Calculations on Se_As in rhombohedral Be4As2O (R-3) with the study of a defect in HSE06 (with r2SCAN+rVV10's lattice and size correction) yield a HSE06 depth of the Se donor level below the CBM of 0.78 eV, a HSE06 acceptor ionisation energy of the defect, measured from the top of the valence band of 1.58 eV and a HSE06 energy separation between the deepest defect level and the nearest band edge of 0.78 eV. With DFT-r2SCAN, we obtain for monoclinic Co4GeP3 (P2_1/m) a density ρ of 7.16 g/cm³, an energy relative to competing phases of 7 meV atom⁻¹, a cohesive energy of the solid of 4.55 eV per atom and a density of states at the Fermi energy of 0.31 per eV per atom. With DFT-r2SCAN, we obtain for orthorhombic W35C37 (Amm2) a mean atomic volume of 10.4 Å^3/atom. With DFT-r2SCAN, we obtain for orthorhombic Al7Ta16NbO48 (Fmm2) a ΔHf of -3.04 eV per atom. With the study of doping limits (r2SCAN, against HSE06's band edges), we obtain for chalcopyrite MgSiP2 a lowest Fermi level attainable by p-type doping, referenced to the VBM of 0.29 eV, an n-type doping limit below the CBM of -0.44 eV and a lower of the two doping limits, each measured into the gap from its band edge of -0.44 eV. With DFT-r2SCAN, we obtain for tetragonal TaFeRuAl (P4/nmm) a shear modulus of 153 GPa and a Young's modulus of 380 GPa. With the study of adsorption in HSE06 (starting from r2SCAN's structures), we obtain for the (121) orthorhombic La2AgCuO2Se2 surface (Pccm) (slab: large) a HSE06 adsorption energy of CO of -0.40 eV. Calculations on monoclinic BeGeSi5N8 (Pm) with DFT-r2SCAN yield a ΔHf of -0.99 eV per atom. Calculations on monoclinic Nd6Y6B5I49 (C2) with DFT-r2SCAN yield a density ρ of 3.35 g/cm³ and an energy relative to competing phases of 19 meV atom⁻¹. Calculations on tetragonal CdI2 (P4_2/nmc) with r2SCAN+D4 yield a density ρ of 4.87 g/cm³. As measured, CdI2 (phase not stated) has a density of 5.7 g/cm³ (298 K). Calculations on orthorhombic Nd2Rh2Al (Cmce) with DFT-r2SCAN yield a ΔHf of -0.82 eV per atom. With r2SCAN+rVV10, we obtain for Sc4Zr9S24 (C2/m) a shear modulus of 27 GPa and a Young's modulus of 66 GPa. Calculations on the (11-1) monoclinic Sr3AlN3 surface (C2/m) with r2SCAN+rVV10 yield a surface formation energy of 1.07 J m-2. With r2SCANh, we obtain for Mg15GaSi15BAs32 (P1) a magnetization M of 0.00 μB/atom. Calculations on Nb2In4Al (P4/mbm) with DFT-r2SCAN yield a mean atomic volume of 20.8 Å^3/atom. With r2SCANh, we obtain for triclinic Cu16ZnGa15Se16S15At (P1) a ΔHf of -0.67 eV per atom.